{"compound": "CaTiF6", "space_group": "C2/m", "system": "(100) surface, 12.3 Å film", "method": "r2SCAN+rVV10", "E_vac − E_CBM [eV]": 4.5}
{"compound": "PbSnSSe", "space_group": "Pm", "system": "sheet, 2 layers", "method": "DFT (LDA)", "remark": "doubtful", "E_vac − E_CBM [eV]": 5.0}
{"compound": "GaAl2PSb2", "space_group": "Cm", "system": "(010) slab, 6.3 Å thick layer", "method": "DFT (LDA)", "E_vac − E_CBM [eV]": 5.0}
{"compound": "PbS2", "space_group": "Pnnm", "system": "(100) slab, 10.8 Å thick layer", "method": "MS2", "E_vac − E_CBM [eV]": 3.8}
{"compound": "AuInTe2", "space_group": "P21", "system": "(100) slab, 13.7 Å thick layer", "method": "DFT-r2SCAN", "E_vac − E_CBM [eV]": 4.7}
{"compound": "Fr2ThI6", "space_group": "P-3m1", "system": "(10-10) surface, 14.5 Å film", "method": "DFT (LDA)", "E_vac − E_CBM [eV]": 2.7}
{"compound": "Sc2Se3", "space_group": "R-3m", "system": "two-dimensional crystal, 3 ML", "method": "sX-LDA", "E_vac − E_CBM [eV]": 5.1}
{"compound": "Sb6S4Se2Te3", "space_group": "Cm", "system": "two-dimensional crystal, 2 ML", "method": "r2SCAN+D3(BJ)", "remark": "doubtful", "E_vac − E_CBM [eV]": 4.3}
{"compound": "Sr2PtH6", "space_group": "Cmce", "system": "(110) surface, 10.2 Å film", "method": "N12-SX", "E_vac − E_CBM [eV]": 1.4}
{"compound": "HfSnPtSe6", "space_group": "R3", "system": "sheet, 1 layer", "method": "r2SCAN+D3(BJ)", "E_vac − E_CBM [eV]": 4.8}
{"compound": "Ca2SnO4", "space_group": "Pbam", "system": "(100) slab, 11.5 Å thick layer", "method": "DFT-PBEsol", "E_vac − E_CBM [eV]": 3.8}
{"compound": "Pb2HgS3", "space_group": "C2/m", "system": "(100) slab, 18.0 Å thick layer", "method": "r2SCAN+SOC", "E_vac − E_CBM [eV]": 4.0}
{"compound": "Pb4SSe3", "space_group": "C2/m", "system": "(010) slab, 4.3 Å thick layer", "method": "DFT-HSE06", "E_vac − E_CBM [eV]": 3.0}
{"compound": "LiAuS2", "space_group": "C2/m", "system": "(110) slab, 12.6 Å thick layer", "method": "HSEsol", "E_vac − E_CBM [eV]": 4.4}
{"compound": "TiWN2", "space_group": "P3m1", "system": "(11-20) slab, 4.6 Å thick layer", "method": "HSEsol", "remark": "doubtful", "E_vac − E_CBM [eV]": 3.4}
{"compound": "Hg2Zn3Se4Te", "space_group": "Imm2", "system": "(010) slab, 6.3 Å thick layer", "method": "DFT-PBEsol", "E_vac − E_CBM [eV]": 4.2}
{"compound": "BiTe2Br4", "space_group": "P-1", "system": "two-dimensional crystal, layer number N = 1", "method": "r2SCAN+D3(BJ)", "E_vac − E_CBM [eV]": 5.8}
{"compound": "MgCdTe2", "space_group": "C2/m", "system": "(010) slab, 8.4 Å thick layer", "method": "r2SCAN+D4+SOC", "E_vac − E_CBM [eV]": 4.4}
{"compound": "InAs", "space_group": "P42/mnm", "system": "(001) slab, 10.8 Å thick layer", "method": "DFT-r2SCAN", "E_vac − E_CBM [eV]": 4.5, "experiment": "InAs (cubic, F-43m): electron affinity 4.9 eV"}
{"compound": "Pb4SnSSe4", "space_group": "I4/m", "system": "(100) slab, 19.1 Å thick layer", "method": "DFT-HSE06", "E_vac − E_CBM [eV]": 3.5}
{"compound": "Sn2S3Te", "space_group": "C2/m", "system": "two-dimensional crystal, layer number N = 1", "method": "rev-vdW-DF2", "E_vac − E_CBM [eV]": 5.6}
{"compound": "SrLaCuSe3", "space_group": "P21/m", "system": "(010) surface, 6.2 Å film", "method": "DFT-HSE06", "E_vac − E_CBM [eV]": 2.9}
{"compound": "InAlSe2", "space_group": "C2/c", "system": "(010) slab, 12.1 Å thick layer", "method": "BLYP", "E_vac − E_CBM [eV]": 4.7}
{"compound": "BeZn2S3", "space_group": "Imm2", "system": "(010) slab, 11.0 Å thick layer", "method": "MGGAC", "E_vac − E_CBM [eV]": 2.7}